Computed values

## triclinic HfMo₂O₁₀Sn (No. 2)
r2SCAN results
calculated band gap: 3.16 eV

## tetragonal O₆PbSn₂Sr (No. 121), (100) in-plane biaxial strain of +1.5%
HSE06 results
calculated band gap: 2.79 eV

## Cu2Ga2SeTe3 (Cm)
r2SCAN results
remark: doubtful: the gap is so narrow that the bands may be crossed or inverted
calculated band gap: 0.04 eV

## monoclinic benzene (C₆H₆) (No. 14)
DD-r2SCANH results
calculated band gap: 7.12 eV

## SnGe2SeTe2 (Cm), -1.5% uniaxial strain along [010]
HSE06@PBE results
calculated band gap: 0.46 eV

## CsNaMgCdBi2 (Pmm2)
HSE06 results
calculated band gap: 0.21 eV

## AlGaN2 (P3m1)
GW (G₀W₀@LDA) results
calculated band gap: 4.36 eV

## triclinic C₁₄H₁₆P₂S₆ (No. 2), under an applied pressure of 4 GPa
HSE06+D3(BJ) results
calculated band gap: 0.81 eV

## tetragonal Ag₂NiPd₉ (No. 123), (001) in-plane biaxial strain of -2%
PBEsol results
calculated band gap: 0.00 eV

## CS2 (P42/mnm), at 4 GPa
HISS results
calculated band gap: 3.21 eV

## rhombohedral BiFeO₃ (No. 161)
LC-ωPBE results
calculated band gap: 8.57 eV

## cubic NbPt₃ (No. 221), +1.5% uniaxial strain parallel to [001]
LDA results
calculated band gap: 0.00 eV